Computed values

formula	space group	case	functional	remark	result
Dy2O2(CO3)	Cmcm	-	HSE06	4f moments left out	net magnetization 0.00 Bohr magnetons per atom
MoBa3N3	P6_3/m	-	Boltzmann equation in the hybrid HSE06	without scattering by electrons; metallic, and in good metals electrons carry most of the heat; the lattice part leaves out scattering by electrons, so may be too high	ratio of κL along the most conductive direction to that along the least conductive at 300 K (Boltzmann transport, HSE06) 2.34; lattice thermal conductivity along the least conductive direction at 300 K (BTE, HSE06) 1.42 W/m-K; directionally averaged HSE06 κL at 300 K 2.1 W/m-K
Ta3YO9	P2_1/m	temperature: 300, mass of: Y, mass: 10.0	Boltzmann equation in r2SCAN, with Y's mass set to 10	-	relative coherence contribution to the lattice thermal conductivity at 300 K (BTE, r2SCAN, one element's mass changed) 7.70 %; r2SCAN BTE 4ph share of heat-carrying phonon scattering at T = 300 K with mass substitution on one element 6.6 %; mean free path Λ50 at which the normalized cumulative κ_lat reaches 0.5 (r²SCAN BTE, one element's mass modified, T = 300 K) 24.6 nm; a-axis lattice thermal conductivity κ_lat at 300 K with mass substitution on one element (r2SCAN, phonon BTE) 4.69 W/m-K; phonon thermal conductivity along the b axis at T = 300 K from r²SCAN Boltzmann transport calculations with the mass of one atomic species modified 11.35 W/m-K; c-axis lattice thermal conductivity at 300 K from the Boltzmann transport equation in r2SCAN with the atomic mass of one element altered 5.79 W/m-K
V3ZrO9	Cc	-	r2SCAN+U	-	formation energy -2.67 eV atom⁻¹
Mo2O3	R-3c	-	HSE06	without scattering by spins, k-mesh untested	κ_lat (a axis, 300 K, HSE06 BTE) 4.28 W/m-K; BTE-calculated LTC along the b axis at 300 K using HSE06 4.28 W/m-K; lattice thermal cond. κ_latt ∥ c (T = 300 K, HSE06, Boltzmann eq.) 14.52 W/m-K; mean lattice contribution to the thermal conductivity at 300 K with all elements monoisotopic (Boltzmann equation, HSE06) 7.87 W/m-K; largest principal value of the lattice thermal conductivity tensor at 300 K (HSE06, phonon BTE) 14.52 W/m-K
Zn2CdO3	Cc	-	HSE06	-	calculated lowest direct bandgap 1.72 eV; calculated band gap including spin-orbit coupling 1.72 eV
Ti4CrTe2	I4/mcm	-	r2SCAN	-	formation energy -0.47 eV atom⁻¹
FeGa3	P42/mnm	-	r2SCAN	-	net magnetization 0.00 Bohr magnetons per atom
DyWB4	Pbam	-	r2SCAN	-	volume per atom 10.6 Å3/atom
VDy2O5	Pnma	-	r2SCAN+U	-	shear modulus G 73 GPa; Young's modulus 188 GPa
Ni5CaSi2	I4/mmm	spin-orbit: if heavy	r2SCAN	-	r2SCAN logarithmically averaged phonon energy ħω_log, with the spin-orbit coupling correction if any 18.2 meV; λ × mean-squared phonon energy from r2SCAN (SOC correction included, if any) 85 meV²; clean-limit depairing current density 0.00 MA/cm²
wurtzite GaN	P63mc	-	a fit to the RPA's screening (on r2SCAN's bands)	-	inverse range of the dielectric screening 1.42 Å⁻¹